FeNi$_3$ (space group I4/mmm), +2.4% (001) biaxial strain; DFT-PBEsol; computed E$_{gap}$: 0.00 eV
zinc-blende ZnS (space group F$\bar{4}$3m); HSE06@PBE; computed E$_{gap}$: 3.39 eV [experimental value: band gap = 3.6 eV (sphalerite, at Γ)]
Sn$_4$Se$_3$Te (space group R$\bar{3}$m); WC; computed E$_{gap}$: 0.00 eV
TiSnS4 (space group P3m1); DFT-HSE06; computed E$_{gap}$: 1.13 eV
TaVO5 (space group P21/m), at 20 GPa; WC; computed E$_{gap}$: 1.55 eV
WTaC$_2$ (space group P4/mmm), same cell size and shape as TaNbC$_2$; SCAN; computed E$_{gap}$: 0.00 eV
Ga$_2$InLuO$_6$ (space group P$\bar{3}$m1); DFT-r2SCAN; computed E$_{gap}$: 2.41 eV
ZrGeC2 (space group P63mc), at 6 GPa; DFT-HSE06; computed E$_{gap}$: 1.74 eV
TaMo (space group Pm-3m); LDA (VWN); computed E$_{gap}$: 0.00 eV
Co$_3$PtPd$_2$O$_6$ (space group C2/m), +1.5% (010) biaxial strain, out-of-plane dimension fixed; DFT-PBEsol; computed E$_{gap}$: 0.00 eV
AlGa$_2$Sb$_3$ (space group I$\bar{4}$m2), -1% (001) biaxial strain; HSE06@PBE; computed E$_{gap}$: 1.16 eV
Zr$_2$SrBaO$_6$ (space group Pmm2); PBE0; computed E$_{gap}$: 5.52 eV